Simulation summary

DFT-r2SCAN gives the Mn2YGeC(111) surface [Cmcm] a γ_surf of 1.62 J m⁻².
DFT-r2SCAN gives NiTi2Zr [Cmcm] a mean atomic volume of 16.9 Å³/atom.